Computed values

Formula & Case & Method & W–O distance to the leaving group [Å] \\
\hline
intermediate formed during W–O scission of the WO3 model cluster WO2(OH)-OWO2OH by aqueous H3PO4 & 3 further explicit waters, etchant at 1 mol/L, a path on which the metal first binds the new group; at this point: with the bond whole and a new group other than water on the metal & B3LYP-D4/C-PCM & 1.857 \\